{"compound": "cubic Cs2LiBiBr6", "space_group": "Fm-3m", "system": "+1% strain applied along the [111] axis", "method": "PBE+D3", "remark": "doubtful", "CBM effective mass [m0]": 0.49}
{"compound": "rhombohedral Cd2AlIn3O8", "space_group": "R-3m", "system": "+3.6% (0001) biaxial strain", "method": "PBE", "atomic volume [Å³ per atom]": 14}
{"compound": "hexagonal VSSe", "space_group": "P-6m2", "system": "-2% (0001) biaxial strain", "method": "PBE+D3(BJ)", "electronic DOS in a window of about ±0.2 eV centered on the Fermi energy [states/eV per atom]": 0.594, "spin polarization around the Fermi energy [%]": -13.92, "highest spin magnetic moment among all atomic sites [μB]": 0.633, "ΔE vs. the undeformed cell [meV/atom]": 9.398, "average in-plane stress (tensile positive) [GPa]": -4.068}
{"compound": "tetragonal Pb2HfTiO6", "space_group": "P4/mmm", "method": "SevenNet-0+D3(BJ) (machine-learned potential)", "atomic volume [Å³ per atom]": 13}
{"compound": "NiW", "space_group": "P4/mmm", "system": "on the lattice of NiFe", "method": "PBEsol", "electronic DOS in a window of about ±0.2 eV centered on the Fermi energy [states/eV per atom]": 0.811, "mean Fermi velocity ⟨vF⟩ [10⁵ m/s]": 4.960, "isotropic shear modulus μ (Hill approximation) [GPa]": 182.6, "VRH Young's modulus [GPa]": 497.3, "C11 [GPa]": 1032, "C12 [GPa]": 281.3}
{"compound": "tetragonal PdS", "system": "P = 3 GPa", "method": "r2SCAN", "cell parameter a [Å]": 6.421, "lattice parameter c [Å]": 6.591, "theoretical density [g/cc]": 6.769, "avg. NN distance rNN [Å]": 2.321, "shortest center-to-vertex distance in the S coordination polyhedron [Å]": 2.315, "distance from sulfur to the furthest atom in its first coordination sphere [Å]": 2.347, "experimental value": "PdS (P42/m) at ambient pressure: density = 6.6 g/cm³ (298 K); PdS (PdS type, P42/m) at ambient pressure: a = 6.44, c = 6.64 Å"}
{"compound": "B20 NiSi", "space_group": "P213", "method": "PBEsol", "electronic DOS in a window of about ±0.2 eV centered on the Fermi energy [states/eV per atom]": 0.332}
{"compound": "orthorhombic Ba2YTaF12", "space_group": "C222", "method": "BLYP", "remark": "doubtful", "CBM effective mass [m0]": 7.18}